crystal & system & method & remark & core-level Mo 3d5/2 binding energy (from the Fermi level, calibrated to one measured line) [eV] & core-level Mo 3d5/2 binding-energy shift (relative to the substrate's own line) [eV] & initial-state part of the Mo 3d5/2 shift (relative to the substrate's own line) [eV] & final-state (screening) part of the Mo 3d5/2 shift (relative to the substrate's own line) [eV] \\
\hline
pristine molybdenum (110) substrate & surface Mo atom (bonded to 10 Mo, and to N of the adsorbate; 0.1 Å above the adsorbate-free surface's top heavy atom; one of 2 alike) beside reacted Sn(NMe2)4 (split into C4H12N2Sn (on Mo) and 2 × C2H6N (on Mo)), surface concentration Γ = 0.89 nm⁻² & r2SCAN ΔSCF on r2SCAN+rVV10 geometries & its lab check passed, but had no case like this; other products may be lower & 227.74 & -0.16 & -0.06 & -0.10 \\